DFT results

compound, space group, method, remark, reaction energy for O2 evolution [eV per molecule]
Ba2CoSbO6, Amm2, r2SCAN+U, the crystal is unstable, 1.09